Simulation summary

* Ni substituting for Mo at the coincidence interface of tetragonal MoSi2(110) with Ti-terminated TiN(111), one solute atom per 0.71 nm², matched at 4:9 surface cells, rotated by 0.1°, TiN strained by 0.9% and 0.6%: r²SCAN (remark: not checked against measurements; an idealized interface, with no sites tried inside the TiN) lowest segregation energy, referenced to a substitutional site in bulk MoSi2 (negative values favour segregation) -2.30 eV
* Cu substituting for Mo at the coincidence interface of tetragonal MoSi2(110) with Si-terminated 3C-SiC(111), substituting for Mo 1.3 Å from the interface plane, one solute atom per 0.71 nm², matched at 4:9 surface cells, rotated by 0.1°, SiC strained by -2% and -2.3%: r²SCAN (remark: not checked against measurements; an idealized interface, with no sites tried inside the SiC) impurity segregation energy with respect to a substitutional lattice site in bulk MoSi2 (negative if bound) -1.91 eV
* substitutional Si on an Mo site at the coincidence interface between tetragonal MoSi2(110) and Ru(0001), substituting on the most open Mo site, one antisite atom per 1.24 nm², matched at 7:19 surface cells, rotated by 4.2°, Ru strained by 1.6% and 1.3%: r²SCAN (remark: not checked against measurements; an idealized interface, with no sites tried inside the Ru; a lower structure may exist; a lower, rearranged form isn't counted) impurity segregation energy with respect to a substitutional lattice site in bulk MoSi2 (negative if bound) -3.52 eV
* P substitution for Si at the (103)[010] symmetric tilt GB in C11b-type MoSi2, areal solute density 1/0.99 nm⁻²: GGA-PBEsol (remark: not checked against measurements) lowest segregation energy, referenced to a substitutional site in bulk MoSi2 (negative values favour segregation) 0.05 eV
* Cu_Mo substitution at the coincidence-site-lattice interface between tetragonal MoSi2(110) and a graphene bilayer, one solute atom per 0.71 nm², matched at 4:13 surface cells, rotated by 13.9°, graphene strained by 2.1% and 1.8%: rev-vdW-DF2 (remark: not checked against measurements; an idealized interface, with no sites tried inside the graphene) lowest segregation energy, referenced to a substitutional site in bulk MoSi2 (negative values favour segregation) -2.68 eV
* Ru substituting for Si at the coincidence interface of tetragonal MoSi2(110) with Ta-terminated WC-type TaN(0001), substituting on the most open Si site, one solute atom per 0.71 nm², matched at 4:9 surface cells, rotated by 0.1°, TaN strained by 2.8% and 2.5%: r²SCAN (remark: not checked against measurements; an idealized interface, with no sites tried inside the TaN; may not be fully relaxed) impurity segregation energy with respect to a substitutional lattice site in bulk MoSi2 (negative if bound) -2.99 eV
* Al substituting for Mo at the coincidence interface of tetragonal MoSi2(110) with O-terminated α-quartz SiO2(0001), substituting for Mo on the interface plane, one solute atom per 1.59 nm², matched at 9:7 surface cells, rotated by 19°, SiO2 strained by 4.4% and 4%: r²SCAN (remark: not checked against measurements; an idealized interface, with no sites tried inside the SiO2; the partner has distorted) impurity segregation energy with respect to a substitutional lattice site in bulk MoSi2 (negative if bound) -4.73 eV
* Sb-substituted Si site at the tetragonal MoSi2(110)–β-Si3N4(0001) coincidence-lattice interface, substitutional solute on the Si sublattice at 1.0 Å from the interfacial plane, 0.53 nm² per solute, 3:1 supercell matching, rotation 29.9°, in-plane strain in Si3N4 of 3.1% and 2.8%: r²SCAN (remark: not checked against measurements; an idealized interface, with no sites tried inside the Si3N4) impurity segregation energy with respect to a substitutional lattice site in bulk MoSi2 (negative if bound) -0.59 eV